DFT results

DFT-r2SCAN gives CoAl₃ (space group No. 12) a magnetic moment per atom of 0.00 μB per atom.

r2SCAN+rVV10 predicts that FeSiTe3 (space group R-3) has an average volume per atom of 27.9 Å3/atom.

r2SCAN+U+rVV10 predicts that LiCa₂Mg₁₂Ni₄AlO₂₀ (space group No. 2) has a modulus of rigidity of 122 GPa and a Young's modulus of 295 GPa.

DFT-r2SCAN gives H7Si14C14O3 (space group R-3) a magnetic moment per atom of 0.00 μB per atom.

DFT-r2SCAN predicts that Ti4GaGe (space group P-6) has an E_form of -0.55 eV/atom.

r2SCAN+U predicts that Cu₃Ge₂Nb₂O₁₂(010) (space group No. 12) has a surface formation energy of 1.00 J m-2.

DFT-HSE06 predicts that LiInF₄ (space group No. 60) has a calculated E_gap of 6.69 eV.

DFT-r2SCAN gives Mo₄PdAuN₂ (space group No. 10) an E_form of -0.26 eV/atom.

DFT-r2SCAN gives K2MgGe (space group Cmcm) an average volume per atom of 34.8 Å3/atom.

DFT-r2SCAN gives Hf5W3O19 (space group C2) an average volume per atom of 12.0 Å3/atom.

DFT-r2SCAN gives Mn₂FeN₃ (space group No. 15) an E_form of -0.41 eV/atom.

DFT-r2SCAN gives Mg6ScHf5N12 (space group F222) an average volume per atom of 11.1 Å3/atom.

r2SCAN+U predicts that Mo₇Si₁₆PO₄₈ (space group No. 1) has an E_form of -2.66 eV/atom.

DFT-r2SCAN gives Mn₇Ni₂Al₇ (space group No. 123) a ρ_calc of 5.39 g/cm³, an energy above the convex hull of competing phases of 12 meV atom⁻¹, an E_coh of 3.93 eV/atom and a density of states at the Fermi level of 0.45 per eV per atom.

DFT-r2SCAN predicts that TaGe₂ (space group No. 62) has a bulk elastic modulus of 154 GPa.

DFT-r2SCAN predicts that Ti₄Al₃Si₅ (space group No. 38) has a magnetic moment per atom of 0.00 μB per atom.

r2SCAN+rVV10 predicts that CsRbC₂O₄(111̄) (space group No. 14) has a surface formation energy of 0.36 J m-2.

r2SCAN+D4 predicts that YSiTe3 (space group R-3) has an average volume per atom of 33.6 Å3/atom.

the study of doping limits (r2SCAN+rVV10, against HSE06's band edges) predicts that SrLu2S4 (space group Cmcm) has a p-type dopability limit above the valence band edge of 0.39 eV, an upper limit of the Fermi level under n-type doping, measured down from the CBM of -1.31 eV and a larger of the n-type and p-type doping limits of 0.39 eV.

DFT-r2SCAN predicts that Mn₃V₃O₈ (space group No. 2) has a bulk elastic modulus of 172 GPa.

r2SCAN+rVV10 predicts that LaWB₄ (space group No. 55) has an E_form of -0.50 eV/atom.

DFT-HSE06 predicts that Th₂(CN₂)N₂ (space group No. 164) has an E_form of -1.36 eV/atom.

DFT-r2SCAN predicts that RbInO2 (space group Pna21) has a magnetic moment per atom of 0.00 μB per atom.

a fit to the RPA's screening (on r2SCAN's bands) predicts that TiGe₂O₆ (space group No. 15) has a range-separation parameter μ of 1.34 Å⁻¹.

r2SCAN+D4 predicts that PtTe₄ (space group No. 125) has a ρ_calc of 8.39 g/cm³, an energy above the convex hull of competing phases of 450 meV atom⁻¹ and a density of states at the Fermi level of 0.75 per eV per atom.

DFT-HSE06 gives Cd15Ga16SnO16N16 (space group P1) an energy above the convex hull of competing phases of 133 meV atom⁻¹.

Experiment gives BaBiO3 (orthorhombic) a density of 7.88 g/cm³. DFT-HSE06 gives monoclinic BaBiO3 (space group C2/m) a calculated smallest direct gap of 2.03 eV, a bandgap calculated with spin–orbit coupling (SOC) of 0.81 eV, a ρ_calc of 7.97 g/cm³ and an energy above the convex hull of competing phases of -15 meV atom⁻¹.

DFT-r2SCAN predicts that the (103) surface of Fe3Rh2Al (space group P4/mmm) has an electron work function of 4.75 eV.

DD-RSH-CAM gives B10O9N4 (space group Amm2) a calculated E_gap of 8.19 eV.

HSE06 with spin-orbit coupling predicts that AgBiO₂ (space group No. 15) has a calculated E_gap of 1.96 eV.

DFT-HSE06 predicts that S₄O₁₁ (space group No. 4) has a calculated E_gap of 4.63 eV.

DFT-r2SCAN gives Ca₂NiCu₂ (space group No. 63) an E_form of -0.04 eV/atom.